DFT results

Crystal  Case  Functional  Remark  on-site spring constant k_min of barium in the most compliant direction [eV/Å²]  on-site force constant of Ba along the intermediate principal axis [eV/Å²]  on-site spring constant k_max of barium in the direction of greatest stiffness [eV/Å²]
Si  Ba_Si defect, +1 charge state, spin 1/2, Ba relaxed off-center  r2SCAN  rough, as an atom is too loosely held to be harmonic  2.8  5.8  8.2